{"formula": "rhombohedral AlInLaScO6", "sg": "No. 146", "xc": "SevenNet-l3i5 (machine-learned potential)", "lowest optical phonon frequency at Γ (imaginary shown as negative) [cm^-1]": 114.6}
{"formula": "rhombohedral Co2Te3", "sg": "No. 148", "xc": "MACE-MPA-0 (machine-learned potential)", "lowest optical phonon frequency at Γ (imaginary shown as negative) [cm^-1]": 86.16}
{"formula": "hexagonal graphite (C)", "case": "+1% (0001) biaxial strain, out-of-plane dimension fixed", "xc": "DFT (LDA)", "lowest optical phonon frequency at Γ (imaginary shown as negative) [cm^-1]": 44.60}
{"formula": "tetragonal Sn2PbBaO6", "sg": "No. 123", "xc": "MACE-MPA-0 (machine-learned potential)", "lowest optical phonon frequency at Γ (imaginary shown as negative) [cm^-1]": -93.56}
{"formula": "rhombohedral ordered RuGe0.25Si0.75", "sg": "No. 146", "case": "biaxially strained by +1% in the (0001) plane", "xc": "DFT (PBEsol)", "lowest optical phonon frequency at Γ (imaginary shown as negative) [cm^-1]": 146.1}
{"formula": "orthorhombic ordered W0.375Mo0.625", "sg": "No. 35", "xc": "EAM (force field)", "lowest optical phonon frequency at Γ (imaginary shown as negative) [cm^-1]": 49.56}
{"formula": "InGa3TeSe3", "sg": "P3m1", "xc": "PET-OMat-S+D3(BJ) (machine-learned potential)", "lowest optical phonon frequency at Γ (imaginary shown as negative) [cm^-1]": 17.35}
{"formula": "tetragonal PtW2Ge5", "sg": "No. 123", "xc": "PET-OMat-S (machine-learned potential)", "lowest optical phonon frequency at Γ (imaginary shown as negative) [cm^-1]": -74.52}
{"formula": "rhombohedral ordered Ge0.5Si0.5C", "sg": "No. 160", "xc": "PBE+D3", "lowest optical phonon frequency at Γ (imaginary shown as negative) [cm^-1]": 171.8}
{"formula": "HfSeTe", "sg": "P2/m", "xc": "MACE-MPA-0+D3(BJ) (machine-learned potential)", "lowest optical phonon frequency at Γ (imaginary shown as negative) [cm^-1]": 52.76}
{"formula": "orthorhombic Pd2GeAl", "sg": "No. 21", "xc": "SevenNet-l3i5 (machine-learned potential)", "lowest optical phonon frequency at Γ (imaginary shown as negative) [cm^-1]": -67.98}
{"formula": "hexagonal GeHfO4", "sg": "No. 187", "xc": "DFT (PBEsol)", "lowest optical phonon frequency at Γ (imaginary shown as negative) [cm^-1]": -85.50}
{"formula": "Cd2SeTe", "sg": "R3m", "xc": "PET-MAD-S 1.6+D3(BJ) (machine-learned potential)", "lowest optical phonon frequency at Γ (imaginary shown as negative) [cm^-1]": 32.07}
{"formula": "tetragonal BaO", "sg": "No. 129", "xc": "r2SCAN+rVV10", "lowest optical phonon frequency at Γ (imaginary shown as negative) [cm^-1]": 114.7}
{"formula": "rhombohedral PbSnSi6", "sg": "No. 160", "xc": "GFN1-xTB (tight binding)", "lowest optical phonon frequency at Γ (imaginary shown as negative) [cm^-1]": 26.15}
{"formula": "tetragonal ordered Hg0.5Zn0.5Te", "sg": "No. 115", "case": "uniaxial strain ∥ [001]: -4.5%", "xc": "DFT (PBEsol)", "lowest optical phonon frequency at Γ (imaginary shown as negative) [cm^-1]": 28.01}